{"compound": "NaSbTe2", "space_group": "Fd-3m", "method": "r2SCAN", "high-frequency dielectric constant": 13.89, "frequency of the softest optical mode at the Brillouin-zone center [1/cm]": 39, "highest zone-centre vibrational frequency including the LO shift [1/cm]": 165, "mean infrared-active phonon frequency [1/cm]": 42}
{"compound": "Na2CuAs", "space_group": "Cmcm, #63", "method": "r2SCAN", "high-frequency dielectric constant": 9.44}
{"compound": "NaGeSbTe3", "space_group": "P3m1, #156", "method": "r2SCAN", "high-frequency dielectric constant": 20.60}
{"compound": "Cs2Li2ZrPo4", "space_group": "C2/m, #12", "method": "r2SCAN", "high-frequency dielectric constant": 8.50, "lowest optical phonon frequency [1/cm]": 29, "highest zone-centre vibrational frequency including the LO shift [1/cm]": 328, "greatest of the three principal refractive indices": 3.41, "largest principal component of the Born dynamical charge on zirconium [e]": 9.65}
{"compound": "Be2AlF7", "space_group": "P63/m", "method": "r2SCAN", "high-frequency dielectric constant": 1.74}
{"compound": "Sc2UO5F2", "space_group": "Cmmm", "method": "r2SCAN", "high-frequency dielectric constant": 4.00, "lowest optical phonon frequency [1/cm]": 100, "highest zone-centre vibrational frequency including the LO shift [1/cm]": 792, "greatest of the three principal refractive indices": 2.06, "largest principal component of the Born dynamical charge on scandium [e]": 4.63}
{"compound": "Li2Cu2ZrS4", "space_group": "C2/m, #12", "method": "r2SCAN", "high-frequency dielectric constant": 8.18, "frequency of the softest optical mode at the Brillouin-zone center [1/cm]": 62, "highest zone-centre vibrational frequency including the LO shift [1/cm]": 397, "mean infrared-active phonon frequency [1/cm]": 95}
{"compound": "Re2Sb4O13", "space_group": "P2_1/c, #14", "method": "r2SCAN", "high-frequency dielectric constant": 4.02}
{"compound": "Ra2SrHf3O9", "space_group": "Fmmm, #69", "method": "r2SCAN", "high-frequency dielectric constant": 4.30, "frequency of the softest optical mode at the Brillouin-zone center [1/cm]": 48, "highest zone-centre vibrational frequency including the LO shift [1/cm]": 817, "mean infrared-active phonon frequency [1/cm]": 121}
{"compound": "HgAl2S4", "space_group": "I-4", "method": "r2SCAN", "high-frequency dielectric constant": 5.32}
{"compound": "TlSbF4", "space_group": "P2_1/m, #11", "method": "HSE06", "high-frequency dielectric constant": 2.60, "frequency of the softest optical mode at the Brillouin-zone center [1/cm]": -7, "highest zone-centre vibrational frequency including the LO shift [1/cm]": 576}
{"compound": "CsBi3S5", "space_group": "Pnma, #62", "method": "r2SCAN", "high-frequency dielectric constant": 8.55}
{"compound": "Ba2Nb2O7", "space_group": "Ima2, #46", "method": "PBEsol", "high-frequency dielectric constant": 5.16, "frequency of the softest optical mode at the Brillouin-zone center [1/cm]": 44, "highest zone-centre vibrational frequency including the LO shift [1/cm]": 822, "ionic dielectric constant ε_ion": 36.6, "mean infrared-active phonon frequency [1/cm]": 110}
{"compound": "YB3O6", "space_group": "C2", "method": "r2SCAN", "high-frequency dielectric constant": 2.68, "frequency of the softest optical mode at the Brillouin-zone center [1/cm]": 130, "highest zone-centre vibrational frequency including the LO shift [1/cm]": 1564}
{"compound": "Pb(SCN)Cl", "space_group": "P-1, #2", "method": "r2SCAN", "high-frequency dielectric constant": 4.55, "frequency of the softest optical mode at the Brillouin-zone center [1/cm]": 35, "highest zone-centre vibrational frequency including the LO shift [1/cm]": 2100}
{"compound": "Be3TaBO7", "space_group": "R3m", "method": "r2SCAN", "high-frequency dielectric constant": 3.49, "frequency of the softest optical mode at the Brillouin-zone center [1/cm]": 191, "highest zone-centre vibrational frequency including the LO shift [1/cm]": 1111}
{"compound": "LiYSe2", "space_group": "R-3m, #166", "method": "r2SCAN", "high-frequency dielectric constant": 6.08}
{"compound": "IrSiAs3", "space_group": "P2_1, #4", "method": "r2SCAN", "high-frequency dielectric constant": 18.79, "lowest optical phonon frequency [1/cm]": 119, "highest zone-centre vibrational frequency including the LO shift [1/cm]": 427, "greatest of the three principal refractive indices": 4.42, "mean Born dynamical charge on Ir [e]": -3.47}
{"compound": "NaTlBa2Te4", "space_group": "I-42m, #121", "method": "r2SCAN", "high-frequency dielectric constant": 8.16, "frequency of the softest optical mode at the Brillouin-zone center [1/cm]": 46, "highest zone-centre vibrational frequency including the LO shift [1/cm]": 154, "mean Born dynamical charge on Tl [e]": 2.97, "greatest of the three principal refractive indices": 2.87}
{"compound": "Li3H2F", "space_group": "Cmc2_1, #36", "method": "r2SCAN", "high-frequency dielectric constant": 2.56, "frequency of the softest optical mode at the Brillouin-zone center [1/cm]": 125, "highest zone-centre vibrational frequency including the LO shift [1/cm]": 1193, "mean infrared-active phonon frequency [1/cm]": 471}
{"compound": "MgIn2Se4", "space_group": "Imma", "method": "r2SCAN", "high-frequency dielectric constant": 8.08}
{"compound": "tetragonal strontium tin oxide", "method": "r2SCAN", "high-frequency dielectric constant": 3.96, "frequency of the softest optical mode at the Brillouin-zone center [1/cm]": -73, "highest zone-centre vibrational frequency including the LO shift [1/cm]": 772}
{"compound": "Cs3AgO", "space_group": "R-3, #148", "method": "r2SCAN", "high-frequency dielectric constant": 4.35, "lowest optical phonon frequency [1/cm]": 8, "highest zone-centre vibrational frequency including the LO shift [1/cm]": 324, "frequency ω for in-phase motion of silver and its periodic copies [1/cm]": 38}
{"compound": "CaMgTi2O6", "space_group": "R3", "method": "r2SCAN", "high-frequency dielectric constant": 4.87, "frequency of the softest optical mode at the Brillouin-zone center [1/cm]": 190, "highest zone-centre vibrational frequency including the LO shift [1/cm]": 825, "lowest IR-active phonon frequency [1/cm]": 190, "birefringence in the static limit": 0.80}